{"compound": "amorphous MoO3 with 4.1 OH per nm² (a model of molybdenum's native oxide)", "system": "reaction Hf(NMe2)4 → Hf(NMe2)3* + NMe2* (Hf(NMe2)4 = tetrakis(dimethylamido)hafnium) at a full inhibitor layer of (dimethylamino)trimethylsilane (bound by SiMe3(NMe2) + H* → SiC3H9* + C2H7N; 2.7 per nm²), 1.46 nm² cell, gas at 10 Pa", "method": "transition-state theory on HSE06-D3(BJ)//r²SCAN+rVV10", "remark": "not checked against measurements; a surface atom is drawn up, over an unknown barrier; from a constrained structure, not a true saddle; one patch of a glass that a learned potential made; with estimated vibrations", "log10 of the rate constant of the reaction from the adsorbed state in s⁻¹ (250 °C)": -0.6}
{"compound": "F_O defect in melt-quenched amorphous InGaZnO4 (quench rate: 3 K/ps)", "method": "DD-PBE0", "remark": "a learned potential made the glass; not checked against measurements", "standard deviation over sites of the reaction energy of filling the O vacancy (from ½F2, charge 0 when empty and +1 when filled, Fermi level at the conduction band minimum) [eV]": 0.41, "standard deviation over sites of the reaction energy of filling the O vacancy (from ½F2, charge +2 when empty and +1 when filled, Fermi level at the conduction band minimum) [eV]": 0.71}
{"compound": "Bi-doped m-HfO2 (P21/c), 6.25 cat% Bi, with 1.56% compensating O vacancies", "system": "no applied stress, one SQS realization with cell contents Hf30Bi2O63", "method": "r²SCAN+rVV10", "effective coordination number of Bi": 5.9, "mean bond length of Bi [Å]": 2.286, "effective coordination number of Hf": 6.7, "mean bond length of Hf [Å]": 2.127, "effective coordination number of O": 3.4, "mean bond length of O [Å]": 2.132}
{"compound": "tetragonal Sn3NiBa", "space_group": "I4mm", "system": "DFT-r2SCAN optimised crystal structure", "method": "LAK + Boltzmann transport with a constant relaxation time", "remark": "the same calculation in r2SCAN missed its lab check on Hall coefficients for a constant mean free path", "ordinary weak-field Hall coefficient at 295 K (negative if electron-like) (field along a) [×10⁻¹⁰ m³/C]": 3.75, "ordinary weak-field Hall coefficient at 295 K (negative if electron-like) (field along c) [×10⁻¹⁰ m³/C]": 4.50, "ordinary weak-field Hall coefficient at 295 K (negative if electron-like) (averaged over directions) [×10⁻¹⁰ m³/C]": 4.00}
{"compound": "CH3N(CH3)CHCH(CH3)O adsorbed on the Si-terminated NiSi2(111) surface", "method": "RPBE//rev-vdW-DF2", "remark": "the same calculation in rev-vdW-DF2 missed its lab check", "formation energy (against CH4(g), H2O(g), NH3(g) and H2(g)) [eV]": 5.77}
{"compound": "interstitial H at the coincidence interface of Al-terminated θ-CuAl2(001) with TiN(001)", "system": "one impurity atom per 0.72 nm², near-coincidence match of 1:4 surface cells, in-plane rotation 0°, misfit accommodated by straining TiN 0.3% and 0.3%", "method": "r²SCAN", "remark": "not checked against measurements; an idealized interface, with no sites tried inside the TiN", "free-surface segregation energy from an interstitial site in bulk CuAl2 (negative if bound) (solute on the CuAl2 fracture surface) [eV]": -0.40}
{"compound": "4H-SiC", "space_group": "P63mc", "system": "Co on Si's site, 4H polytype, charge -1, spin 2, on the hexagonal site of Si, about Cs symmetry, nucleus: Si with 4 C at 1.84 to 1.90 Å, 3.08 Å from the atom with the most spin", "method": "DD-PBE0 on HSE06 geometries", "remark": "the ground state is unsure", "net spin on the atom (in its Voronoi cell) [electrons]": 0.019}
{"compound": "SiH3SiH2SiH2(a) → SiH3SiH2(a) + SiH2(a) on the Si-terminated (111) surface of TiSi2 with the C54 structure", "method": "optB88-vdW//rev-vdW-DF2", "remark": "the same calculation in rev-vdW-DF2 missed its lab check", "activation barrier from the adsorbed reactant [eV]": 0.56}